First-principles data

r2SCAN molecular dynamics gives one impact of a neutral 25 eV F atom on uncovered Cu(111) substrate (perpendicular incidence, nominal impact point 0.1 Å from the topmost Cu, incidence axis 0.10 Å from Cu in the top layer and 1.36 Å from Cu 2.1 Å below that layer, T$_s$ = 0 K, depth zero at the host's topmost atom and increasing into the bulk) (remark: the pseudopotentials make the closest collision's repulsion too low; one trajectory, not a mean) a shortest projectile–atom distance in the 0.5 fs snapshot of 2.81 Å, a shortest projectile–atom distance in the 4.3 fs snapshot of 2.18 Å, a shortest projectile–atom distance in the 8 fs snapshot of 1.55 Å, a shortest projectile–atom distance in the 12.5 fs snapshot of 1.08 Å, a shortest projectile–atom distance in the 15 fs snapshot of 1.32 Å and a shortest projectile–atom distance in the 21.7 fs snapshot of 2.45 Å.
r2SCAN molecular dynamics predicts that one impact of a neutral 25 eV Ar atom on bare monoclinic HfO2(-111) (incident along the normal, aimed at a point 0.1 Å from the middle of the widest gap between the top atoms, on a line that passes 0.30 Å from O 2.0 Å below the top and 1.78 Å from Hf 1.5 Å below the top, slab at 0 K, depths below the host's highest atom, negative above it) (remark: one trajectory, not a mean) has a shortest projectile–atom distance in the 1.2 fs snapshot of 3.46 Å, a shortest projectile–atom distance in the 7.1 fs snapshot of 3.01 Å, a shortest projectile–atom distance in the 13 fs snapshot of 2.65 Å, a shortest projectile–atom distance in the 19 fs snapshot of 2.42 Å, a shortest projectile–atom distance in the 25.4 fs snapshot of 2.01 Å and a shortest projectile–atom distance in the 33.2 fs snapshot of 1.69 Å.
r2SCAN molecular dynamics predicts that one impact of a neutral 25 eV Ar atom on uncovered W(110) substrate (perpendicular incidence, nominal impact point 0.1 Å from the topmost W, incidence axis 0.10 Å from W in the top layer and 1.48 Å from W 2.1 Å below that layer, T$_s$ = 0 K, depth zero at the host's topmost atom and increasing into the bulk) (remark: one trajectory, not a mean) has a shortest projectile–atom distance in the 39.4 fs snapshot of 2.26 Å, a shortest projectile–atom distance in the 48 fs snapshot of 3.19 Å, a shortest projectile–atom distance in the 56.4 fs snapshot of 4.07 Å and a shortest projectile–atom distance in the 64.7 fs snapshot of 4.59 Å.
r2SCAN molecular dynamics gives one impact of a neutral 35 eV Ar atom on Si(100)-2×1 fully covered by Cl-Si-Si-Cl dimers (incident along the normal, aimed at a point 0.1 Å from the highest Si atom, on a line that passes 0.75 Å from Cl 1.9 Å above the top and 0.10 Å from Si at the top, slab at 0 K, depths below the host's highest atom, negative above it) (remark: one trajectory, not a mean) a shortest projectile–atom distance in the 31.4 fs snapshot of 2.32 Å, a shortest projectile–atom distance in the 41.3 fs snapshot of 2.17 Å, a shortest projectile–atom distance in the 83.2 fs snapshot of 2.60 Å, a shortest projectile–atom distance in the 155.2 fs snapshot of 2.84 Å, a shortest projectile–atom distance in the 215.2 fs snapshot of 3.13 Å and a shortest projectile–atom distance in the 269 fs snapshot of 3.91 Å.
r2SCAN molecular dynamics gives one impact of a neutral 6.8 eV Xe atom on bare Pt(111) (incident at 45° from the normal, on a line that passes 1.08 Å from Pt at the top and 1.87 Å from Pt at the top, slab at 0 K, depths below the host's highest atom, negative above it) (remark: one trajectory, not a mean) a shortest projectile–atom distance in the 129.6 fs snapshot of 2.23 Å, a shortest projectile–atom distance in the 135.6 fs snapshot of 2.25 Å, a shortest projectile–atom distance in the 193.4 fs snapshot of 3.11 Å, a shortest projectile–atom distance in the 247.1 fs snapshot of 3.48 Å, a shortest projectile–atom distance in the 273.9 fs snapshot of 3.80 Å and a shortest projectile–atom distance in the 327.8 fs snapshot of 4.70 Å.
r2SCAN molecular dynamics predicts that one impact of a neutral 30 eV Ar atom on graphite(0001) (incident along the normal, aimed at a point 0.1 Å from the middle of the widest gap between the top atoms, on a line that passes 1.32 Å from C at the top and 1.36 Å from C at the top, slab at 0 K, depths below the host's highest atom, negative above it) (remark: one trajectory, not a mean) has a shortest projectile–atom distance in the 1.1 fs snapshot of 3.43 Å, a shortest projectile–atom distance in the 6.5 fs snapshot of 2.85 Å, a shortest projectile–atom distance in the 12 fs snapshot of 2.30 Å, a shortest projectile–atom distance in the 18.4 fs snapshot of 1.91 Å, a shortest projectile–atom distance in the 20 fs snapshot of 1.88 Å and a shortest projectile–atom distance in the 43.9 fs snapshot of 2.77 Å.